DFT results

crystal & space group & system & method & remark & result \\
\hline
ScYAl2O6 & P4/mmm & - & DFT-PBE & - & hole effective mass (harmonic mean over directions) 0.701 m_e \\
Cs2O & R-3m & +4.5% [0001]/[1-100] shear strain & GLLB-SC & doubtful & hole effective mass (harmonic mean over directions) 3.313 m_e \\
Al8Se5S3 & Pm & +2.4% biaxial strain in the (001) plane, other dimensions held & PBE+D3(BJ) & - & hole effective mass (harmonic mean over directions) 0.504 m_e; strain energy Es 9.975 meV/atom; half-trace of the in-plane stress tensor (compression negative) 2.702 GPa \\
MgV2O6 & C2/m & at a pressure of 2 GPa & mBJ & - & hole effective mass (harmonic mean over directions) 2.286 m_e \\
LaYAl2O6 & I-42m & +3% biaxial strain in the (100) plane & r2SCAN+D3(BJ) & - & hole effective mass (harmonic mean over directions) 0.993 m_e; strain energy Es 25.31 meV/atom; half-trace of the in-plane stress tensor (compression negative) 12.31 GPa \\
ScFeAl2O6 & P-3m1 & - & DFT-PBE & not the ground state; doubtful: the gap is so narrow that the bands may be inverted & hole effective mass (harmonic mean over directions) 2.608 m_e \\
TiSiC2 & P3m1 & +1.5% biaxial strain in the (0001) plane, other dimensions held & RPBE & - & hole effective mass (harmonic mean over directions) 0.350 m_e \\
BaPbSn2O6 & P4/mmm & - & DFT-PBE & doubtful & hole effective mass (harmonic mean over directions) 1.486 m_e \\
KLaZr2O6 & P4/mmm & at a pressure of 2.5 GPa & DFT-PBE & doubtful & hole effective mass (harmonic mean over directions) 1.628 m_e \\
SnPbO3 & Amm2 & biaxially strained by -1.2% in the (001) plane & DFT (LDA) & - & hole effective mass (harmonic mean over directions) 0.786 m_e; half-trace of the in-plane stress tensor (compression negative) -3.755 GPa \\
SnCSi2O8 & Imm2 & - & DFT (r2SCAN) & doubtful & hole effective mass (harmonic mean over directions) 1.729 m_e \\
SrAl2ZrO6 & R32 & at 16 GPa & DFT-PBE & doubtful & hole effective mass (harmonic mean over directions) 1.091 m_e \\
Ga8Se7S & P3m1 & -2.4% biaxial strain in the (0001) plane & PBE+D3(BJ) & - & hole effective mass (harmonic mean over directions) 0.297 m_e; half-trace of the in-plane stress tensor (compression negative) -3.010 GPa \\
W2MoO9 & Cmmm & -1% biaxial strain in the (010) plane & DFT-PBE & doubtful: the gap is so narrow that the bands may be inverted & hole effective mass (harmonic mean over directions) 1.899 m_e \\
ordered ZnS0.5Te0.5 & P-4m2 & biaxially strained by -2.25% in the (110) plane & DFT-PBEsol & - & hole effective mass (harmonic mean over directions) 0.232 m_e; strain energy Es 6.477 meV/atom; half-trace of the in-plane stress tensor (compression negative) -1.870 GPa \\
La2S2Se & P-3m1 & - & PBE+SOC & - & hole effective mass (harmonic mean over directions) 1.734 m_e \\